Simulation summary

When Pa-3 CuS2(100) on Fm-3m LiH(100) is calculated with r²SCAN+rVV10, the shortest distance across is 2.62 Å and the interface dipole is 0.494 eV.

We ran r²SCAN+rVV10 on trigonal SiTe2(01-11) deposited on cubic Li2Se(111), fit 2 and found that its shortest distance across is 2.86 Å and its interface dipole is 0.0967 eV.